Calculated properties

Al₂Cu, (010)-oriented slab, t_film ≈ 8 Å, surface ∥ parent {110}_cubic, outermost Cu → Ru
functional: HISS+SOC
work function Φ: 4.38 eV

wolframite-type MgMoO₄ (010) surface, 5.7 Å thick film
functional: r2SCAN+D3(BJ)-ATM
surface energy γ: 0.69 J m-2